Computed values

At the r2SCAN+U level, CoMn2Fe3(PO4)6 (P1) shows an electron occupation of the 3d subshell per cobalt atom of 6.7, an occupied Co 3d band center relative to the valence band maximum of -4.79 eV, an electron occupation of the 3d subshell per manganese atom of 4.9, an occupied Mn 3d band center relative to the valence band maximum of -3.78 eV, an electron occupation of the 3d subshell per iron atom of 5.6 and an occupied Fe 3d band center relative to the valence band maximum of -5.71 eV. According to r2SCAN+rVV10 shifted to the HSE06 gap, KAgCeBr6 (P-31c) has a calculated absorption edge offset above E_g of 0.11 eV, an energy at which direct absorption first reaches 10 per micrometre of 2.02 eV, a direct optical absorption coefficient α at λ = 589 nm of 26 per μm and an ideal solar cell efficiency η (thickness L = 0.5 μm, direct absorption) of 16.4 %.